polar orthorhombic (Pca21) ZrO2 with Ge on 6.25% of the cation sites and uncompensated vacancies on 3.12% of the O sites, stress-free, one quasi-random Zr30Ge2O62 cell, uniform polarization reversal through the tetragonal structure; r²SCAN+rVV10 (remark: not checked against measurements; the tetragonal structure is distorted; the reversed state isn't stable); energy barrier to the tetragonal phase: 22.2 meV per formula unit